Computed values

An In atom (bonded to 6 O at 2.10 to 2.28 Å) in low-density amorphous InGaZnO4 (5.53 g/cm³) (defect-free, melt-quenched sample 3) was studied in r2SCAN (remark: such values missed their lab check, which had only other elements; a learned potential made the glass), where its QCC C_Q for In-115 equals 73 MHz and its η (EFG) equals 0.60.